According to r²SCAN, oxygen vacancy with incorporated fluorine near the interface between amorphous HfO₂ and the amorphous InGa₃Zn₂O₈ beneath it (0.2 angstroms inside the HfO₂ (amorphous) from interface 1) (remark: one site in one model; includes a wider rearrangement of the stack; a lower structure may be missing; not checked against measurements) has an energy to release F to an interstitial site 4.0 Å into amorphous HfO₂, Fermi level at the VBM of amorphous InGa₃Zn₂O₈ of -0.35 eV, a binding energy (positive if bound) relative to interstitial F 4.0 Å into the amorphous HfO₂, Fermi level at mid-gap of amorphous InGa₃Zn₂O₈ of 0.72 eV and a binding energy of F relative to interstitial F at 4.0 Å into the amorphous HfO₂, positive for bound, EF at the a-InGa₃Zn₂O₈ CBM of 0.72 eV.